When the reaction Rh(cyclo[CH2CH2CHCHCH2CHCHCH])(EtCp)* → Rh(EtCp)* + cyclo[CH2CH2CHCHCH2CHCHCH]* on Rh(100) is calculated with rev-vdW-DF2 (remark: this method puts whole depositions too far uphill; a bond is so stretched that an adsorbate may be little more than its pieces), the energy of reaction with all species adsorbed separately is -0.46 eV.
We ran HISS on V_Si near the nitrided SiO2/4H-SiC interface on the polar faces (5.8 Å into the 4H-SiC from interface 1, the Si face, (0001), of 4H-SiC against nitrided SiO2, at a site bonded to 4 C, Fermi level at the VBM of 4H-SiC, against Si) (remark: one site in one model; the defect moves or rebonds away from this site; includes a wider rearrangement of the stack; not checked against measurements) and found that its defect formation energy E_f for q = +1 is 4.92 eV.
When a Ga atom (bonded to 4 O; 3.39 Å from the defect) at an O vacancy holding two H (charge 0; as two H on metals; the missing O was bonded to 4 In; nearest metals In at 2.1 Å, In at 2.2 Å, In at 2.5 Å, In at 2.5 Å and Ga at 3.6 Å) in amorphous indium gallium zinc oxide with an atomic ratio of In:Ga:Zn = 3:1:2 is calculated with HSE06 on r2SCAN geometries (remark: such values missed their lab check; a learned potential made the glass), the gallium-71 quadrupolar coupling C_Q is 9.7 MHz.
When an orthorhombic (Pca2_1) ZrO2(111) ferroelectric capacitor with Ru(0001) electrodes at zero bias (6 cation planes thick, hcp Ru strained to fit the film, abrupt single-domain model, polarization counted from cubic fluorite, with 1 O added for each outermost cation at its top interface, at the top electrode) is calculated with PBEsol with a finer k-mesh on r2SCAN+rVV10 geometries (remark: the same calculation in r2SCAN+rVV10 missed its lab check; includes any change in the interface's bonding), the change in electron Schottky barrier height on polarization reversal (P away from minus toward the electrode) is 0.28 eV.
We ran rev-vdW-DF2 on the reaction Si2H6* → 2 SiH3* on Si-terminated tetragonal MoSi2(112) precovered with 16.9 F per nm² (surface cell area 1.24 nm²) (remark: this method missed its lab check on clean surfaces' barriers; the layer has a lower arrangement that the search missed; the surface itself rearranges; the layer rearranges into a higher form than its reference, and a lower one may exist; may include a further rebuilding of the surface; only an estimate, as no saddle converged) and found that its Ea,app (from the gas-phase reactant) is 3.63 eV.
When AlH3(N(CH3)3) adsorbed on Al-terminated θ-CuAl2(001) precovered with 2.2 Me-amd per nm² (1.83 nm² cell, Me-amd: N,N'-dimethylacetamidinate) is calculated with rev-vdW-DF2 (remark: the layer has a lower arrangement that the search missed), the sum of net atomic Bader charges over the adsorbate is -0.72 e, the ΔWF on adsorption is -0.18 eV and the highest-frequency harmonic mode of the adsorbate is 3045 cm⁻¹.
When interstitial Cl in Nb2N (space group P-31m) (another low site, Cl takes a site of N and pushes that atom out, Cl next to 6 Nb, host N displaced off the lattice sites, 0.04 Å from the nearest ideal N site) is calculated with r²SCAN, the partial charge on chlorine from Bader analysis is -1.25 e and the V_Bader(Cl) is 14.4 Å³.
When Sn substituting for Ti at the (113) twin boundary in C54 TiSi2 (most stable site, one solute atom per 0.72 nm², with a the shortest axis and c the longest) is calculated with r²SCAN, the solute-to-nearest-Si distance for the Sn solute is 2.72 Å, the solute-to-nearest-Ti distance for the Sn solute is 2.83 Å, the Q_Bader(Sn solute) is 0.16 e and the Voronoi polyhedral volume of the Sn solute atom is 18.6 Å³.
When the band of the Ru-C stretch of CH bonded to two C and Ru (mixed with the skeletal bend at CH bonded to two C and Ru; one mode per cell) at the reacting site before the step C5H5* → C5H4* + H* (earlier: Cp is adsorbed alone) on pristine Ru(0001) slab (cell area 1.0 nm²) is calculated with r2SCAN+rVV10, the average length of the stretching bonds is 2.179 Å, the bond-parallel Cartesian force constant k∥ between the two bonded atoms is 5.3 eV/Å² and the weight of the assigned motion in the band is 46 %.
We ran LC-ωPBE-D3(BJ)/SMD//B3LYP-D4 on the breaking of the Si–N bond by two molecules of aqueous HF in a Si(NHSiH3)2(NH2)-NH2 cluster representing silicon nitride (1 M pre-complexed etchant, +3 explicit H2O, associative route) (remark: this method missed its lab check; the change with temperature is unreliable; ωB97M-V's Si-N barriers are far below those from measured etch rates) and found that its log10 of the pseudo-first-order Eyring rate constant per bond in s⁻¹ at 80 °C and 1 mol/L preassociated etchant is 7.3.
We ran r2SCAN+rVV10 on t-PbZr0.5Ti0.5O3(001) (space group P4mm) between TiC(001) electrodes in short circuit (16 cation planes thick, ending in (Zr,Ti)O2 below and PbO above, ordered alloy, rock-salt TiC strained to fit the film, abrupt single-domain model) (remark: not checked against measurements) and found that its minimum principal strain of the electrode matched to the film (tensile positive) is -7.7 % and its maximum principal strain of the electrode matched to the film (tensile positive) is -7.7 %.
We ran r²SCAN on substitutional Sc on the Hf site (Sc_Hf) in zircon-type HfO4Si (in the q = -1 charge state) (remark: such values missed their lab check) and found that its O 1s binding-energy shift from the defect-free crystal in the initial-state approximation (average of 4 atoms 2.1 Å from the defect center) is -0.68 eV and its O 1s binding-energy shift from the defect-free crystal in the initial-state approximation (average of 4 atoms 2.3 Å from the defect center) is -0.65 eV.
When an O atom (of a hydroxyl; neighbours In at 2.28 Å (which has 6 O), In at 2.29 Å (6 O), In at 2.45 Å (6 O); H at 0.996 Å; 1.0 Å from the defect) at interstitial H (charge -1; as a hydroxyl; nearest metals In at 2.6 Å, In at 2.8 Å, In at 2.8 Å, In at 2.8 Å and In at 2.8 Å) in a-In-Zn-O (cation ratio In:Zn = 5:1) is calculated with r²SCAN (remark: not checked against measurements; a learned potential made the glass; it may ionize in a larger cell; metals trap two of the electrons, and in HSE06 such forms are almost never as stable as charge +1; includes a lasting rearrangement of the glass; without the cell's charged background, about 0.2 eV higher per unit of positive charge; with the core hole its sign may differ), the initial-state chemical shift of the O 1s binding energy from its mean in the defect-free film is 0.68 eV and the O 1s BE shift (initial state only, same atom, defective minus pristine) is 1.09 eV.
We ran HSE06-D3(BJ)//r2SCAN+rVV10 with a CCSD(T) cluster correction on the etch step (*N)2(*NH)Si(OH) + H2O(g) + NH3(g) → (*N)(*NH)Si(OH)2 + *NH + NH3(g) (H2O breaking the Si-N back bond (to *N), with NH3 as the proton's relay) on β-Si3N4(0001) with 6.0 NH2 and 6.0 NH per nm² (1.50 nm² cell) (remark: not checked against measurements) and found that its E_coads (both molecules before reaction, negative when bound) is -0.85 eV, its E_rxn (non-interacting products minus non-interacting reactants) is 1.02 eV and its energy change on forming the adsorbed products from the separated reactants is 0.72 eV.
We ran HSE06-D3(BJ)//r2SCAN+rVV10 on the reaction O-H* + Zr(NMe2)4 → O-Zr(NMe2)3* + HNMe2 (first ligand exchange) on amorphous HfO2 with 6.7 OH/nm² (1.19 nm² surface cell) (remark: r2SCAN+rVV10 missed its lab check on barriers; no saddle was found; one patch of a glass that a learned potential made; the barrier from the intact adsorbed state is unknown) and found that its overall kinetic barrier for reaction and desorption (largest cumulative climb between any state and a later one) is 0.74 eV.
When CH3CHCH* dissociation to CH3CCH* + H* at the (100) surface of iridium is calculated with r2SCAN+rVV10//rev-vdW-DF2 (remark: not checked against measurements), the energy of reaction with all species adsorbed separately is -1.04 eV.
When the 12 O atoms (those within 4 Å of the defect) at an O vacancy holding one H (charge +1; as H on metal; the missing O was bonded to 2 In and 2 Ga; nearest metals Ga at 1.8 Å, Ga at 2.1 Å, In at 2.5 Å, In at 2.6 Å and In at 3.6 Å) in amorphous indium gallium zinc oxide with an atomic ratio of In:Ga:Zn = 3:2:1 is calculated with r²SCAN (remark: not checked against measurements; a learned potential made the glass; without the cell's charged background, about 0.2 eV higher per unit of positive charge), the mean initial-state ΔEB(O 1s) relative to the same atoms with no defect is 0.13 eV.
We ran GGA-PBEsol on ZrO2:Al (monoclinic P21/c, Al = 12.5% of cations, compensating V_O = 3.12% of O sites, adjacent cation planes ⊥ polar-phase b filled sequentially with Al) (Zr28Al4O62 supercell, zero stress) (remark: not checked against measurements; the polar phase is strongly distorted; the monoclinic phase is strongly distorted) and found that its energy referenced to the polar Pca21 structure is -47.6 meV per formula unit.
When the reaction Zn(C2H5)2(g) + NH2* → NH(ZnC2H5)* + C2H6(g) (exchange with a surface group; the two bonds swap partners) at a surface Al atom on (10-10) surface of AlN, otherwise clean (a neighbouring N is H-terminated, 1.23 nm² supercell) is calculated with r2SCAN+rVV10 (remark: the saddle covers only a later part of the step; charges from the smooth valence density), the net Bader charge of the reacting N at the TS is -1.65 e, the net Bader charge of the reacting H at the TS is 0.32 e, the net Bader charge of the reacting Zn at the TS is 0.95 e and the net Bader charge of the reacting C at the TS is -0.43 e.
When the C–Mg complex (C_N–Mg_B) in c-BN (charge -1, spin 1/2, about C3v symmetry, nucleus: N with 4 B at 1.55 to 1.58 Å, 2.6 Å from the atom with the most spin, mean of 6 alike) is calculated with PBEsol on HSE06 geometries, the isotropic hyperfine parameter A_iso of ¹⁴N is 0.95 MHz, the nitrogen-14 anisotropic hyperfine parameter (A∥ − a)/2 is 0.39 MHz and the Voronoi spin population of the atom is 0.004 electrons.
When the reaction Ru(Me-amd)2(CO)2* → Ru(Me-amd)(CO)2* + Me-amd* on Al-terminated RuAl(100) precovered with 13.6 H per nm² (1.61 nm² cell, Me-amd: N,N'-dimethylacetamidinate) is calculated with rev-vdW-DF2 (remark: the barrier may be far too high, as the path may not begin at the reactant's lowest pose; DFT didn't follow the whole path), the dTS(Ru-N), breaking bond is 2.21 Å, the absolute value of the transition-state imaginary frequency, frozen slab is 81 cm⁻¹, the net QTAIM charge on the adsorbate in the transition state is -1.76 e and the ΔZPE‡ (forward) is 0.01 eV.
We ran HSE on interstitial H near the interface of Al2SiO5 on GaN(0001) (2.8 Å into the amorphous Al2SiO5 from interface 2, the N face, (000-1), of GaN against Al2SiO5, bonded to 1 O at charge +1, bonded to 1 Al at charge -1) (remark: one site in one model; not converged with the cell's size; its depth differs with its charge; this method missed its lab check; includes rebonding) and found that its offset ΔQ of the potential energy minima in the configuration coordinate diagram, +1/-1 is 18.5 amu^½ Å.
When the Ti(CH3)Cl3 + H2O2 → Ti(OOH)Cl3 + CH4 protolysis transition state in the gas phase (singlet PES) is calculated with ωB97X-D3(BJ), the breaking Ti–C bond length is 2.26 Å, the MBO of the breaking Ti–C bond is 0.81, the breaking H–O bond length is 1.15 Å, the MBO of the breaking H–O bond is 0.53, the r_Ti–O (forming bond) is 2.13 Å and the MBO(Ti···O) for the bond being formed is 0.76.
We ran rev-vdW-DF2 on r2SCAN+rVV10 geometries on the reaction Zr-O + H2S → Zr-SH + H-O of one molecule with one Zr-O bond in amorphous-phase ZrO2 (for one 2.23 Å bond chosen for a low-energy transition state, attacked Zr bonded to 6 O, leaving O bonded to 4 Zr at 96°, 100° and 121° to that bond) (remark: not checked against measurements; a learned potential made the glass; other bonds change too; the search is unsure in glasses with a metal) and found that its pre-reactive complex energy relative to the separated reactants (free molecule and empty glass) is 0.89 eV.